{"compound": "otherwise H-covered Si(110)", "system": "reaction C2H2(g) → C2H2* (addition to dangling bonds; one C atom bonds to each site) at two top atoms that surface each other across a trough (bare Ge and bare Ge), 1.25 nm² cell", "method": "r2SCAN+rVV10", "final-state C–Ge bond length (shorter of the two bonds formed) [Å]": 1.97, "bond length d_C–Ge in the reaction product (longer of two new bonds) [Å]": 1.97}